We ran HSE06 on Se<sub>O</sub> in c-In<sub>2</sub>O<sub>3</sub> (charge +1, spin 1/2, about C1 symmetry, nucleus: O with 4 In at 2.22 to 2.49 Å and 1 Se at 2.36 Å, 2.36 Å from the atom with the most spin) (remark: this charge is never the stable one) and found that its N<sub>p</sub>↑ − N<sub>p</sub>↓ in the atom's PAW sphere is 0.311 electrons. When the Si<sub>B</sub>-V<sub>N</sub> associate in cubic BN (charge +1, spin 1/2, about Cs symmetry, nucleus: N with 4 B at 1.55 to 1.57 Å, 1.55 Å from the atom with the most spin, mean of 2 alike) is calculated with HSE06, the N<sub>p</sub>↑ − N<sub>p</sub>↓ in the atom's PAW sphere is 0.011 electrons.